Compound; Space group; System; Functional; Remark; Result
RuSi; Pm-3m; (110)[001] shear at a constant hydrostatic pressure of 8 GPa, other stress components relaxed, stress and strain relative to the hydrostatic state; RPBE; past the first instability in r2SCAN; "shear component of the Cauchy stress at an imposed shear strain of 35% 17.2 GPa; shear component of the Cauchy stress at an imposed shear strain of 38.5% 17.0 GPa; shear component of the Cauchy stress at an imposed shear strain of 42% 16.7 GPa"
CdTe; F-43m; under (001)[100] shear, all other stress components relaxed; RPBE; -; "shear component of the Cauchy stress at an imposed shear strain of 1.4% 0.25 GPa; shear component of the Cauchy stress at an imposed shear strain of 3.5% 0.62 GPa; shear component of the Cauchy stress at an imposed shear strain of 7% 1.22 GPa; shear component of the Cauchy stress at an imposed shear strain of 10.5% 1.84 GPa; shear component of the Cauchy stress at an imposed shear strain of 14% 2.43 GPa; shear component of the Cauchy stress at an imposed shear strain of 17.5% 3.01 GPa"
RhSi; P2_13; B20 structure, shear strain on (001) in the [110] direction, with all other stresses relaxed; PBEsol; -; "shear component of the Cauchy stress at an imposed shear strain of 21% 16.1 GPa; shear component of the Cauchy stress at an imposed shear strain of 24.5% 15.5 GPa"
PtAl2; Fm-3m; fluorite-type structure, in shear on (001) along [110], other stresses relaxed; PBEsol; past the first instability in r2SCAN; "shear component of the Cauchy stress at an imposed shear strain of 10.5% 4.67 GPa; shear component of the Cauchy stress at an imposed shear strain of 14% 5.90 GPa; shear component of the Cauchy stress at an imposed shear strain of 17.5% 6.71 GPa; shear component of the Cauchy stress at an imposed shear strain of 21% 7.22 GPa; shear component of the Cauchy stress at an imposed shear strain of 24.5% 7.89 GPa; shear component of the Cauchy stress at an imposed shear strain of 28% 8.40 GPa"